Simulation summary

With r²SCAN, we obtain for TaZnAl2 [I-4m2] a mass per unit volume of 8.059 g/cm^3, a mean nearest-neighbour distance of 2.663 Å, a unit cell dimension a of 3.766 Å, a cell parameter along the c axis of 8.727 Å and a d_min(Zn–any atom) of 2.663 Å.
With r²SCAN, we obtain for Ba2CaTaS6 [C2/m, #12] a mass per unit volume of 4.413 g/cm^3, a mean nearest-neighbour distance of 2.606 Å, a unit cell dimension a of 12.34 Å, a length of lattice vector b of 6.922 Å, a cell parameter along the c axis of 7.401 Å and a cell angle beta (conventional cell) of 125.0 degrees.
Calculations on Y3Sc3C2 [C2/m, #12] (C2/m-type order, 50% pairs of dissimilar atoms) with r²SCAN yield a mass per unit volume of 3.877 g/cm^3, a mean nearest-neighbour distance of 2.350 Å, a unit cell dimension a of 5.955 Å, a length of lattice vector b of 10.91 Å, a cell parameter along the c axis of 5.902 Å and a cell angle beta (conventional cell) of 108.0 degrees.
Calculations on Sr2Ni4Si3 [I-4m2] with r²SCAN yield a mass per unit volume of 5.186 g/cm^3, a mean nearest-neighbour distance of 2.517 Å, a unit cell dimension a of 4.060 Å, a cell parameter along the c axis of 19.20 Å and a mean first-shell distance at the Ni site of 2.373 Å.
With HSE06+D3, we obtain for carbon ditelluride (CTe2) [P42/mnm, #136] a mass per unit volume of 3.659 g/cm^3, a mean nearest-neighbour distance of 1.896 Å, a unit cell dimension a of 7.075 Å, a cell parameter along the c axis of 4.846 Å and a mean first-shell distance at the Te site of 1.896 Å.
With r²SCAN, we obtain for LiMn3O6 [C2/m] a mass per unit volume of 4.176 g/cm^3, a mean nearest-neighbour distance of 1.912 Å, a unit cell dimension a of 5.142 Å, a length of lattice vector b of 8.508 Å, a cell parameter along the c axis of 5.192 Å and a cell angle beta (conventional cell) of 110.4 degrees.
With GGA-PBEsol, we obtain for Fe9Al2Si [P-3m1, #164] a mass per unit volume of 7.068 g/cm^3, a mean nearest-neighbour distance of 2.511 Å, a unit cell dimension a of 5.060 Å, a cell parameter along the c axis of 6.194 Å and an average distance from the Si site to its 12 nearest neighbors of 2.517 Å.
With r²SCAN, we obtain for NbV4Ir [F-43m, #216] a mass per unit volume of 9.593 g/cm^3, a mean nearest-neighbour distance of 2.604 Å, a unit cell dimension a of 6.969 Å and an average distance from the Ir site to its 16 nearest neighbors of 2.922 Å.
Calculations on BeCdSeTe [P3m1, #156] with GGA-PBEsol yield a mass per unit volume of 5.451 g/cm^3, a mean nearest-neighbour distance of 2.380 Å, a unit cell dimension a of 4.106 Å, a cell parameter along the c axis of 6.845 Å and an average distance from the Be site to its 4 nearest neighbors of 2.423 Å.
Calculations on WMoO6 [P3m1, #156] (P3m1-type order, 67% pairs of dissimilar atoms) with HSE yield a mass per unit volume of 5.576 g/cm^3, a mean nearest-neighbour distance of 1.763 Å, a unit cell dimension a of 5.389 Å and a cell parameter along the c axis of 13.35 Å.
With r²SCAN, we obtain for Ba2P2O5 [P4/mmm, #123] a mass per unit volume of 5.558 g/cm^3, a mean nearest-neighbour distance of 2.105 Å, a unit cell dimension a of 4.052 Å, a cell parameter along the c axis of 7.580 Å and an average distance from the P site to its 5 nearest neighbors of 1.974 Å.
With GGA-PBEsol, we obtain for CoNiGa2 [Pm] a mass per unit volume of 8.783 g/cm^3, a mean nearest-neighbour distance of 2.350 Å, a unit cell dimension a of 2.684 Å, a length of lattice vector b of 3.955 Å, a cell parameter along the c axis of 4.767 Å and a cell angle beta (conventional cell) of 106.1 degrees.
Calculations on TaWZrS6 [Cm] with r²SCAN+D3(BJ) yield a mass per unit volume of 6.040 g/cm^3, a mean nearest-neighbour distance of 2.456 Å, a unit cell dimension a of 12.36 Å, a length of lattice vector b of 3.332 Å, a cell parameter along the c axis of 9.880 Å and a cell angle beta (conventional cell) of 118.8 degrees.
With r²SCAN, we obtain for MgGeS2 [P4/mmm, #123] a mass per unit volume of 3.596 g/cm^3, a mean nearest-neighbour distance of 2.648 Å, a unit cell dimension a of 3.748 Å, a cell parameter along the c axis of 5.296 Å and an average distance from the S site to its 6 nearest neighbors of 2.649 Å.
Calculations on Gd3SnS [Pm-3m] with GGA-PBEsol yield a mass per unit volume of 7.602 g/cm^3, a mean nearest-neighbour distance of 2.784 Å, a unit cell dimension a of 5.142 Å and an average distance from the S site to its 6 nearest neighbors of 2.571 Å.
Calculations on ZnTiH6 [Fm-3m, #225] with GGA-PBEsol yield a mass per unit volume of 2.216 g/cm^3, a mean nearest-neighbour distance of 1.747 Å, a unit cell dimension a of 7.098 Å and an average distance from the H site to its 2 nearest neighbors of 1.774 Å.
With r²SCAN, we obtain for Fe7Mn3 [P3m1] (remark: doubtful: the cells may be in different spin or electronic states, so their differences needn't come from the stated change) a mass per unit volume of 9.202 g/cm^3, a mean nearest-neighbour distance of 2.388 Å, a unit cell dimension a of 2.444 Å, a cell parameter along the c axis of 19.39 Å and an average distance from the Mn site to its 12 nearest neighbors of 2.430 Å.
Calculations on Ag3BiSe4 [I-42m, #121] with r²SCAN yield a mass per unit volume of 6.229 g/cm^3, a mean nearest-neighbour distance of 2.625 Å, a unit cell dimension a of 6.105 Å, a cell parameter along the c axis of 12.14 Å and an average distance from the Ag site to its 4 nearest neighbors of 2.614 Å.
Calculations on zirconium tritelluride (ZrTe3) [P4/mmm, #123] with r²SCAN yield a mass per unit volume of 6.799 g/cm^3, a mean nearest-neighbour distance of 3.051 Å, a unit cell dimension a of 4.315 Å, a cell parameter along the c axis of 6.217 Å and an average distance from the Zr site to its 6 nearest neighbors of 3.070 Å. Measurements on ZrTe3 (P21/m) find a density of 6970 kg/m³.
With r²SCAN, we obtain for P9Se4S2 [P-1, #2] a mass per unit volume of 3.289 g/cm^3, a mean nearest-neighbour distance of 2.322 Å, a unit cell dimension a of 5.800 Å, a length of lattice vector b of 5.813 Å, a cell parameter along the c axis of 11.52 Å and a mean first-shell distance at the P site of 2.385 Å.
Calculations on TaMoN2 [Pmm2, #25] (Pmm2-type order, 33% pairs of dissimilar atoms) with r²SCAN yield a mass per unit volume of 12.13 g/cm^3, a mean nearest-neighbour distance of 2.192 Å, a unit cell dimension a of 2.864 Å, a length of lattice vector b of 2.900 Å and a cell parameter along the c axis of 15.07 Å.
With GGA-PBEsol, we obtain for Fe3Co3Ni2 [P4mm, #99] a mass per unit volume of 8.865 g/cm^3, a mean nearest-neighbour distance of 2.404 Å, a unit cell dimension a of 2.836 Å, a cell parameter along the c axis of 10.75 Å and a mean first-shell distance at the Ni site of 2.522 Å.
With r²SCAN, we obtain for PtNiCu3Al5 [Cm] a mass per unit volume of 6.951 g/cm^3, a mean nearest-neighbour distance of 2.445 Å, a unit cell dimension a of 12.05 Å, a length of lattice vector b of 4.045 Å, a cell parameter along the c axis of 6.744 Å and a cell angle beta (conventional cell) of 122.6 degrees.
Calculations on SnGeSi6 [P1, #1] with GGA-PBEsol yield a mass per unit volume of 3.406 g/cm^3, a mean nearest-neighbour distance of 2.386 Å, a unit cell dimension a of 6.847 Å, a length of lattice vector b of 6.850 Å and a cell parameter along the c axis of 12.53 Å.
Calculations on Pb2Se3 [R-3m, #166] with r²SCAN+rVV10 yield a mass per unit volume of 7.897 g/cm^3, a mean nearest-neighbour distance of 2.896 Å, a unit cell dimension a of 4.165 Å, a cell parameter along the c axis of 27.35 Å and an average distance from the Pb site to its 6 nearest neighbors of 2.956 Å.
Calculations on Nb7Ru [Im-3m, #229] (+3% uniaxial deformation along [001]) with r²SCAN yield a mass per unit volume of 8.932 g/cm^3, a mean nearest-neighbour distance of 2.832 Å, a minimum first-shell coordination distance d_min of Ru of 2.832 Å, a longest Ru bond length in the first coordination shell of 2.832 Å and an average lateral strain of -0.882 %.
With GGA-PBEsol, we obtain for Mn2Pd3Ni [C2/m, #12] a mass per unit volume of 9.874 g/cm^3, a mean nearest-neighbour distance of 2.619 Å, a unit cell dimension a of 8.256 Å, a length of lattice vector b of 3.883 Å, a cell parameter along the c axis of 5.291 Å and a cell angle beta (conventional cell) of 104.7 degrees.
With GGA-PBEsol, we obtain for CdMg3Se4 [I-42m, #121] a mass per unit volume of 3.906 g/cm^3, a mean nearest-neighbour distance of 2.577 Å, a unit cell dimension a of 5.973 Å, a cell parameter along the c axis of 11.95 Å and an average distance from the Mg site to its 4 nearest neighbors of 2.569 Å.
Calculations on MnFe8Co3Pt4 [P4mm, #99] with GGA-PBEsol yield a mass per unit volume of 12.47 g/cm^3, a mean nearest-neighbour distance of 2.490 Å, a unit cell dimension a of 2.702 Å, a cell parameter along the c axis of 26.62 Å and an average distance from the Pt site to its 12 nearest neighbors of 2.670 Å.
With r²SCAN, we obtain for K2TaBr6 [Fm-3m, #225] (biaxial ε_∥ = -0.75%, (001) plane) a mass per unit volume of 4.298 g/cm^3, a mean nearest-neighbour distance of 2.807 Å, a minimum first-shell coordination distance d_min of Ta of 2.556 Å, a longest Ta bond length in the first coordination shell of 2.565 Å and an ε_zz (z normal to the (001) plane) of 0.838 %.
With r²SCAN, we obtain for cubic perovskite SrFeO3 [Pm-3m] (+2% biaxial strain in the (001) plane) a mass per unit volume of 5.503 g/cm^3, a mean nearest-neighbour distance of 2.081 Å, a minimum first-shell coordination distance d_min of Sr of 2.719 Å, a longest Sr bond length in the first coordination shell of 2.765 Å and an ε_zz (z normal to the (001) plane) of -1.473 %. Experimentally, unstrained SrFeO3 (perovskite, Pm-3m) has a density of 5.488 g/cm³ (from unit-cell volume).
Calculations on Sr3Mg2Bi4 [C2/m] with r²SCAN yield a mass per unit volume of 6.238 g/cm^3, a mean nearest-neighbour distance of 3.121 Å, a unit cell dimension a of 17.53 Å, a length of lattice vector b of 4.805 Å, a cell parameter along the c axis of 7.831 Å and a cell angle beta (conventional cell) of 112.2 degrees.